* BaSrPb2Te4 (P2/m): HSE06 hybrid DFT theoretical smallest direct gap 2.149 eV
* Cs2CdAsH (P21/m): TASK median energy of the optical transitions 5.542 eV
* alpha-V2O5 (Pmmn), +3% shear strain between [001] and [010]: DD-RSH-CAM theoretical band gap 4.29 eV [measured: unstrained V2O5 (Pmmn): band gap 2.2 eV (indirect)]
* D022 VAl3 (I4/mmm), +2.4% shear strain between [100] and [001]: r2SCAN-L density of states within about 0.2 eV of the Fermi level 0.232 states/eV per atom, mean Fermi velocity 1.982 10⁵ m/s, energy relative to the unstrained cell 2.852 meV/atom, shear stress 2.736 GPa
* MgAg2TeSe4 (Imma, orthorhombic), Imma atomic arrangement with 46% mixed pairs: SCAN+rVV10 (remark: doubtful: it includes the strain energy of another functional's geometry) formation energy -0.38 eV per atom
* CrAlF6 (P4/mmm, tetragonal), P4/mmm atomic arrangement with 67% mixed pairs: HSE06 hybrid DFT theoretical band gap 4.50 eV
* C22H14N2 (P21/c), at 2 GPa: r2SCAN+D3(BJ) (remark: doubtful: two programs disagree under rVV10) lattice constant b 5.037 Å
* C2H3P (Cmc21), at 1.5 GPa: r2SCAN+D3(BJ) lowest optical phonon at the zone centre (negative if imaginary) 88.10 cm⁻¹
* Cu2CdSiSe2Te2 (Fmm2), -2.25% biaxial strain in the (100) plane, other dimensions held: HSE06 hybrid DFT theoretical band gap 1.27 eV
* CsCl-type TiAu, at 5 GPa: r2SCAN+rVV10 net magnetic moment 0.56 μB per atom
* CaC4O4 (I41/amd, tetragonal), +0.8% uniaxial deformation along [100]: r2SCAN meta-GGA mean electron effective mass 2.10 electron masses
* ZrTiMoPd (P4mm): PET-OMat-S (machine-learned potential) lowest optical phonon at the zone centre (negative if imaginary) 112.2 cm⁻¹